DFT results

Na2Li2ZnTeO6 (Fddd) was studied in r²SCAN, where its calculated density equals 4.44 g/cm3, its ΔE vs. competing phases equals 44 meV/atom and its crystal binding energy relative to isolated atoms equals 3.92 eV atom⁻¹. Be2BPN4 (I-4) was studied in GGA-PBEsol, where its total magnetic moment per atom equals 0.00 μB/atom. Within r2SCAN+rVV10, K2ZnTe2 (P42/mcm) is found to have a shear modulus G of 9.6 GPa and an E of 24.9 GPa. CsK2TlNbO3F3 (I4mm) was studied in r2SCAN+rVV10, where its shear modulus G equals 16 GPa and its E equals 44 GPa. Within r2SCAN+rVV10, the (100) face of Rb2CdO2 (Pbcn) is found to have a γ_surf of 0.45 J/m². Within r2SCAN+rVV10, In13Ge2B2As15S64 (P1) is found to have a ΔE vs. competing phases of 94 meV/atom and a crystal binding energy relative to isolated atoms of 3.39 eV atom⁻¹. Within r2SCAN+rVV10, TlInSeS (R3m) is found to have a total magnetic moment per atom of 0.00 μB/atom. Within r²SCAN, a copper interstitial (Cu_i) in Li3Zn4AsS8 (P-4) (remark: may include the filling of a band) is found to have a Cu–host binding energy for a single guest atom of -0.64 eV. Within r²SCAN, Ti4N5 (P-1) is found to have an E_f of -1.70 eV atom⁻¹. Within r²SCAN, triiron silicide (P63/mmc) is found to have a largest atomic magnetic moment of 2.51 μB, a magnetization of 1.82 T, an abs(P(EF)) of 17 % and an energy gain of the FM state over the most stable alternative spin configuration of 51 meV per magnetic atom. Measurements on Fe3Si (D0_3 (AlFe3 type), Fm-3m) find an ordered moment of 2.2 μB (for Fe, 0 K, C site). Measurements on Fe3Si (Fm-3m) find a saturation magnetisation of 1.24 T. Within r²SCAN, Hf6ON2 (P-31m) is found to have a shear modulus G of 110 GPa and an E of 277 GPa. The (010) surface of KH4B5C2O8 (Pma2) was studied in r²SCAN, where its γ_surf equals 0.01 J/m². Li3Ga2N3 (P3m1) was studied in derived from HSE06, and from the study of doping limits (r2SCAN, against HSE06's band edges), where its doping-limit window width equals 0.38 eV. Within r²SCAN, hexagonal close-packed zirconium (nonmagnetic calculation) is found to have an E_f of 0.01 eV atom⁻¹. Within r2SCAN+U+rVV10, metavanadic acid (P21/c) is found to have a computed minimum direct band gap of 2.03 eV. Within r2SCAN+rVV10, the (10-11) face of Li3La3RuPd2 (P-62m) is found to have a γ_surf of 0.91 J/m².